First-principles data

Task: estimate the r2SCAN+rVV10 with HSE06 band edges result for a CsCl-type TiRe(110) contact on sulvanite-type Cu$_{3}$VSe$_{4}$(110) (remark: this method failed a lab check: a barrier's change between two metals on one substrate).
Answer: barrier height Φ$_{Bn}$ 0.757 eV and barrier height Φ$_{Bp}$ 0.940 eV

Task: estimate the r2SCAN+rVV10 result for a body-centered cubic Ta(111)/orthorhombic V$_{2}$MoO$_{8}$(010) stack (remark: this method failed a lab check: work of separation).
Answer: work of separation 4.14 J m⁻²

Task: estimate the r2SCAN+rVV10 with HSE06 band edges result for Mo$_{0.75}$W$_{0.25}$Se$_{2}$/HfS$_{2}$ bilayer.
Answer: conduction band step from the bottom layer to the top layer 1.09 eV

Q: What does r2SCAN+rVV10 give for P-4m2 AlInP2(100) [zincblende (110)] on I-42d CuGaSe2(110)?
A: The work of separation is 1.67 J m⁻², the minimum interfacial distance is 2.21 Å and the interfacial dipole energy is 0.0748 eV.

Q: What does r2SCAN+rVV10 with HSE06 band edges give for a cubic GaAs(110)/α-SrTa$_{2}$O$_{6}$(100) junction?
A: The valence band step from the substrate to the film is 4.40 eV and the conduction band step from the substrate to the film is 0.905 eV.

Q: What does r2SCAN+rVV10 give for Pm-3m ZrIr3(110) on Cmce P(010)?
A: The minimum interfacial distance is 2.21 Å and the interfacial dipole energy is 0.374 eV.

Task: estimate the r2SCAN+rVV10 result for an orthorhombic Ge$_{2}$ON$_{2}$(100)/cubic SiGe(110) stack, fit 2.
Answer: work of separation 3.13 J m⁻², minimum interfacial distance 1.63 Å and interfacial dipole energy 2.85 eV

Task: estimate the r2SCAN+rVV10 result for an orthorhombic GdScO$_{3}$(001)/tetragonal BaTiO$_{3}$(110) stack.
Answer: work of separation 2.88 J m⁻², minimum interfacial distance 1.96 Å and interfacial dipole energy 0.222 eV

Q: What does r2SCAN+rVV10 give for a body-centered cubic Na(111)/tetragonal LuVO$_{4}$(110) stack?
A: The minimum interfacial distance is 2.21 Å and the interfacial dipole energy is -2.20 eV.

Q: What does r2SCAN+rVV10 with HSE06 band edges give for an orthorhombic Ru$_{2}$Si(001) contact on orthorhombic CaNb$_{2}$O$_{4}$(010) (remark: this method failed a lab check: a barrier's change between two metals on one substrate)?
A: The barrier height Φ$_{Bn}$ is 2.06 eV and the barrier height Φ$_{Bp}$ is 0.0294 eV.

Q: What does r2SCAN+rVV10 give for a cubic Fe$_{3}$O$_{4}$(100)/chalcopyrite MgGeAs$_{2}$(001) stack (remark: this method failed a lab check: work of separation)?
A: The work of separation is 1.34 J m⁻².

Q: What does HSE06 + spin-orbit coupling give for the In$_{0.1875}$Al$_{0.6875}$Ga$_{0.125}$As/InAlAs (81.25% In) heterojunction, pseudomorphic on InP(001)?
A: The conduction band step from the first layer to the second layer is -0.705 eV, the valence band step from the second layer to the first layer is -0.246 eV, the calculated energy gap of the first layer is 1.70 eV and the calculated energy gap of the second layer is 0.751 eV.

Q: What does HSE06 + spin-orbit coupling give for the InAlP (50% In)/AlAsSb (6.25% Sb) heterojunction, pseudomorphic on GaAs(001)?
A: The conduction band step from the first layer to the second layer is -0.0272 eV, the valence band step from the second layer to the first layer is -0.394 eV, the calculated energy gap of the first layer is 2.20 eV and the calculated energy gap of the second layer is 1.78 eV.

Q: What does HSE06 with r2SCAN's spin-orbit shift give for GeSe/ZrS$_{3}$ bilayer (remark: unreliable, as it has next to no gap)?
A: The calculated energy gap of the bottom layer is 2.01 eV and the calculated energy gap of the top layer is 1.82 eV.

Task: estimate the r2SCAN+rVV10 result for a hexagonal GaN(11-20)/orthorhombic BiTaO$_{4}$(010) stack.
Answer: work of separation 1.16 J m⁻², minimum interfacial distance 1.99 Å and interfacial dipole energy 2.13 eV

Q: What does r2SCAN+rVV10 with HSE06 band edges give for an orthorhombic Sr$_{2}$Nb$_{2}$O$_{7}$(010)/B3 BeTe(110) junction?
A: The valence band step from the substrate to the film is -3.91 eV and the conduction band step from the substrate to the film is -2.24 eV.

Q: What does r2SCAN+rVV10 give for P4/mmm FePd(100) on Fm-3m Au(100), fit 2?
A: The work of separation is 3.04 J m⁻², the minimum interfacial distance is 2.62 Å and the contact potential difference Φ(film) − Φ(substrate) is -1.11 eV.

Q: What does r2SCAN+rVV10 with HSE06 band edges give for a full-Heusler Co$_{2}$FeAl(110) contact on trigonal Si$_{3}$N$_{4}$(10-10) (remark: this method failed a lab check: a barrier's change between two metals on one substrate)?
A: The barrier height Φ$_{Bn}$ is 3.76 eV and the barrier height Φ$_{Bp}$ is 2.38 eV.

Q: What does r2SCAN+rVV10 with HSE06 band edges give for Fm-3m AgBr(110) on Cmcm KCuO2(010)?
A: The valence band step from the substrate to the film is -0.842 eV and the conduction band step from the substrate to the film is -1.84 eV.

Q: What does HSE06 + spin-orbit coupling give for GaAs/MgS on GaAs(110)?
A: The valence band step from the second layer to the first layer is 2.69 eV, the calculated energy gap of the first layer is 1.30 eV and the calculated energy gap of the second layer is 4.53 eV.

Q: What does r2SCAN+rVV10 give for a cubic ScAl$_{3}$(110)/monoclinic AlWO$_{4}$(20-1) stack?
A: The minimum interfacial distance is 1.86 Å and the interfacial dipole energy is -1.89 eV.

Q: What does r2SCAN+rVV10 with HSE06 band edges give for BiITe on HgI2?
A: The conduction band step from the bottom layer to the top layer is -0.744 eV.

Task: estimate the r2SCAN+rVV10 result for R-3m RbErO2(0001) on P63/mmc WSe2(0001).
Answer: work of separation 0.292 J m⁻², minimum interfacial distance 3.75 Å and interfacial dipole energy -2.63 eV

Q: What does r2SCAN+rVV10 with HSE06 band edges give for a TiSi$_{2}$(111) (Fddd) contact on tetragonal BaTe$_{2}$(100) (remark: this method failed a lab check: a barrier's change between two metals on one substrate)?
A: The barrier height Φ$_{Bn}$ is 0.951 eV and the barrier height Φ$_{Bp}$ is 0.129 eV.